When orthorhombic Ni2OSI2 (Pmm2) is calculated with LDA (VWN), the density of states N(E) averaged over approximately E_F ± 0.2 eV is 0.547 states/eV per atom.
When tetragonal Nb2Cr2CN (P4mm) (uniaxial strain ε = -3% along [100]) is calculated with SCAN, the density of states N(E) averaged over approximately E_F ± 0.2 eV is 0.368 states/eV per atom.
We ran PBE on cubic NbMo (Pm-3m) and found that its density of states N(E) averaged over approximately E_F ± 0.2 eV is 0.604 states/eV per atom and its average electron speed at the Fermi level is 8.199 10⁵ m/s.
When tetragonal CaPd2As2 (I4/mmm) (ε_biax = -4.5% in the (001) plane) is calculated with rSCAN, the density of states N(E) averaged over approximately E_F ± 0.2 eV is 0.455 states/eV per atom and the mean biaxial stress (tension positive) is -5.587 GPa.
When an atomically thin sheet of Ta2SiTe2 is calculated with PBEsol, the density of states N(E) averaged over approximately E_F ± 0.2 eV is 0.280 states/eV per atom and the mean 2D Young's modulus is 120.7 N/m.
We ran PBEsol on Ti2NiAl5 (P2) and found that its density of states N(E) averaged over approximately E_F ± 0.2 eV is 0.613 states/eV per atom.
We ran PBEsol on tetragonal RuRhAl2 (P4/mmm) and found that its density of states N(E) averaged over approximately E_F ± 0.2 eV is 0.405 states/eV per atom and its average electron speed at the Fermi level is 5.773 10⁵ m/s.
We ran revTPSS on tetragonal W2MoGe3Si3 (I4mm) (biaxially strained by +2% in the (001) plane, cell otherwise fixed) (remark: doubtful: the average over energy may be far from the value at the Fermi level itself, and can even change the other way) and found that its density of states N(E) averaged over approximately E_F ± 0.2 eV is 0.146 states/eV per atom.
We ran PBEsol on hexagonal CoB (cobalt monoboride) (P63/mmc) and found that its density of states N(E) averaged over approximately E_F ± 0.2 eV is 0.195 states/eV per atom and its average electron speed at the Fermi level is 5.310 10⁵ m/s.
We ran r2SCAN on rhombohedral TiAl3O6 (R3) and found that its density of states N(E) averaged over approximately E_F ± 0.2 eV is 0.431 states/eV per atom, its spin polarization near E_F is 100 % and its largest on-site spin moment is 0.912 μB.
We ran LDA on cubic RbAgF3 (Pm-3m) (uniaxial strain ε = -0.5% along [111]) and found that its density of states N(E) averaged over approximately E_F ± 0.2 eV is 0.256 states/eV per atom, its E_strain is 0.061 meV per atom and its σ (uniaxial, tension positive) is -0.215 GPa.
We ran WC on rhombohedral Nb3Ta3PtAl (R3) and found that its density of states N(E) averaged over approximately E_F ± 0.2 eV is 1.321 states/eV per atom.
We ran PBEsol on rock-salt lanthanum monosulphide and found that its density of states N(E) averaged over approximately E_F ± 0.2 eV is 0.468 states/eV per atom, its average electron speed at the Fermi level is 8.625 10⁵ m/s, its modulus of rigidity (Hill average) is 39.92 GPa, its VRH-averaged elastic modulus E is 104.5 GPa, its C11 is 221.5 GPa and its C12 is 26.00 GPa.
When trigonal HfWN2 (P-3m1) is calculated with r2SCAN, the density of states N(E) averaged over approximately E_F ± 0.2 eV is 0.198 states/eV per atom and the average electron speed at the Fermi level is 4.382 10⁵ m/s.
When trigonal In2GaSb3 (P3m1) is calculated with LDA, the density of states N(E) averaged over approximately E_F ± 0.2 eV is 0.046 states/eV per atom.
When hexagonal Li6CuGa (P-6m2) is calculated with LDA, the density of states N(E) averaged over approximately E_F ± 0.2 eV is 0.368 states/eV per atom.
We ran PBE on tetragonal ZrTiN2 (P4/mmm) (ε_biax = -0.5% in the (110) plane) and found that its density of states N(E) averaged over approximately E_F ± 0.2 eV is 0.402 states/eV per atom, its average electron speed at the Fermi level is 7.529 10⁵ m/s, its E_strain is 1.061 meV per atom and its mean biaxial stress (tension positive) is -3.196 GPa.
When hexagonal iron monotelluride (P63/mmc) (uniaxial strain ε = -1% along [0001]) is calculated with r2SCAN, the density of states N(E) averaged over approximately E_F ± 0.2 eV is 0.816 states/eV per atom, the average electron speed at the Fermi level is 3.428 10⁵ m/s, the spin polarization near E_F is -35.28 % and the largest on-site spin moment is 2.211 μB. As measured, unstrained FeTe (P4/nmm) has an ordered moment of 2.3 μB (for Fe, approximate).
When orthorhombic Au2InAl3 (Fmm2) is calculated with LDA (VWN), the density of states N(E) averaged over approximately E_F ± 0.2 eV is 0.355 states/eV per atom.
When tetragonal Ba2RuSnO6 (P4/mmm) (uniaxial strain ε = +1% along [100]) is calculated with revTPSS, the density of states N(E) averaged over approximately E_F ± 0.2 eV is 0.265 states/eV per atom, the spin polarization near E_F is -74.01 % and the largest on-site spin moment is 1.474 μB.
When LaYCo4P4 (C2/m) (spins alternating (110) planes) is calculated with PBE, the density of states N(E) averaged over approximately E_F ± 0.2 eV is 1.167 states/eV per atom, the largest on-site spin moment is 0.113 μB and the energy relative to the ferromagnetically initialized state is 74.67 meV per Co atom.
When tetragonal Ta2Cr2TiC5 (I4/mmm) is calculated with PBEsol, the density of states N(E) averaged over approximately E_F ± 0.2 eV is 0.542 states/eV per atom, the spin polarization near E_F is 42.48 % and the largest on-site spin moment is 1.651 μB.
When cubic PbNbO3 (Pm-3m) is calculated with LDA, the density of states N(E) averaged over approximately E_F ± 0.2 eV is 0.406 states/eV per atom.
When orthorhombic MnPtNi6 (Pmm2) (in the unit cell of MnCoNi6) is calculated with PBEsol, the density of states N(E) averaged over approximately E_F ± 0.2 eV is 1.401 states/eV per atom, the spin polarization near E_F is -38.72 % and the largest on-site spin moment is 3.078 μB.
We ran PBEsol on TiHfCN (R3m) (+1.5% shear strain between [1-100] and [0001]) and found that its density of states N(E) averaged over approximately E_F ± 0.2 eV is 0.295 states/eV per atom, its average electron speed at the Fermi level is 6.701 10⁵ m/s, its E_strain is 1.591 meV per atom and its shear stress is 3.141 GPa.
When monoclinic Pt4SiGe3 (Pm) (ε_biax = +1% in the (001) plane) is calculated with PBEsol, the density of states N(E) averaged over approximately E_F ± 0.2 eV is 0.246 states/eV per atom, the E_strain is 2.265 meV per atom and the mean biaxial stress (tension positive) is 2.328 GPa.
When tetragonal PtNiAl2 (P4/mmm) (+1.12% shear deformation between [010] and [001]) is calculated with PBE, the density of states N(E) averaged over approximately E_F ± 0.2 eV is 0.383 states/eV per atom and the average electron speed at the Fermi level is 7.550 10⁵ m/s.
We ran PBE on hexagonal Ca3TiCAs2 (P-6m2) and found that its density of states N(E) averaged over approximately E_F ± 0.2 eV is 1.051 states/eV per atom.
When Ti2ZnSn (Pmmm) (at 6 GPa) is calculated with PBEsol, the density of states N(E) averaged over approximately E_F ± 0.2 eV is 0.725 states/eV per atom and the average electron speed at the Fermi level is 3.337 10⁵ m/s.
We ran PBE+D3(BJ)+U on monoclinic Cu4O2SeS (P2) (ε_biax = -0.75% in the (001) plane) and found that its density of states N(E) averaged over approximately E_F ± 0.2 eV is 0.398 states/eV per atom.
We ran rev-vdW-DF2 on trigonal ZrMoSe3Te (P3m1) (biaxially strained by -2.4% in the (0001) plane, cell otherwise fixed) and found that its density of states N(E) averaged over approximately E_F ± 0.2 eV is 0.637 states/eV per atom, its E_strain is 10.83 meV per atom and its mean biaxial stress (tension positive) is -3.094 GPa.
We ran PBEsol on rhombohedral SrAg2ZrSn2 (R3m) and found that its density of states N(E) averaged over approximately E_F ± 0.2 eV is 0.198 states/eV per atom.